According to HSE06+D3, Li5Mg2Bi2Sb (R3m) has a volume of 19.0 A^3/atom. At the r2SCAN level, Zn₅LiN₄ (#111) shows a magnetic moment of 0.00 μ_B/atom. According to PBEsol, Mn₂LuPbTe₈ (#99) has a density ρ of 7.01 g/cm^3, an E_hull (compound itself excluded from the hull) of 114 meV/atom and a N(E_F) of 0.46 per eV per atom. At the DD-RSH-CAM with spin-orbit coupling level, CuNaKAsS₄ (#82) shows a calculated smallest vertical gap relative to the band gap E_g, both from DD-RSH-CAM of 0.12 eV. According to r2SCAN, aluminium titanate (#2) has a total (electronic + ionic) dielectric constant of 14.8. At the r2SCAN level, the (11-22) surface of Mo2Zn3Ga (P63/mmc) shows a surface energy per unit area of 1.77 J/m2. At the r2SCAN level, VRaO₃ (#194) shows an E_f of -2.88 eV atom⁻¹. At the r2SCAN+rVV10 level, a (010) slab of AuNa₄O (#63) shows a surface energy per unit area of 0.29 J/m2. According to Boltzmann equation in PET-MAD, on a structure that the potential relaxed and DFT didn't, Mo₃Zn₂O₈ (#186) (temperature: 300) has an isotropic average of the lattice thermal conductivity κ_l at room temperature from MLP-based BTE calculations of 9.31 W m-1 K-1, a κ_L along the highest-κ_L direction (BTE, MLIP, 300 K) of 10.86 W m-1 K-1, a lowest directional lattice thermal conductivity at room temperature from the Boltzmann transport equation with a machine-learning interatomic potential of 6.23 W m-1 K-1, a lattice thermal conductivity anisotropy ratio κ_max/κ_min at room temperature (BTE, machine-learned potential) of 1.74, an average lattice thermal conductivity without isotope scattering at room temperature from the Boltzmann transport equation with a machine-learned interatomic potential of 9.57 W m-1 K-1 and an avg. phonon linewidth/frequency (300 K, BTE, ML potential) of 1.41 %. According to r2SCAN+rVV10, IrAlSe₃ (#160) has a density ρ of 6.89 g/cm^3, an E_hull (compound itself excluded from the hull) of 75 meV/atom and a cohesive energy of 4.51 eV atom⁻¹. According to r2SCAN+rVV10, lithium aluminum selenide (#115) has a shear elastic modulus of 20 GPa and a Young's modulus of 52 GPa. According to Boltzmann equation in PET-MAD, on a structure that the potential relaxed and DFT didn't, BiBO (#14) (temperature: 300) has an isotropic average of the lattice thermal conductivity κ_l at room temperature from MLP-based BTE calculations of 2.07 W m-1 K-1, a κ_L along the highest-κ_L direction (BTE, MLIP, 300 K) of 2.56 W m-1 K-1, a lowest directional lattice thermal conductivity at room temperature from the Boltzmann transport equation with a machine-learning interatomic potential of 1.49 W m-1 K-1, a lattice thermal conductivity anisotropy ratio κ_max/κ_min at room temperature (BTE, machine-learned potential) of 1.71, an average lattice thermal conductivity without isotope scattering at room temperature from the Boltzmann transport equation with a machine-learned interatomic potential of 2.10 W m-1 K-1 and an avg. phonon linewidth/frequency (300 K, BTE, ML potential) of 2.03 %.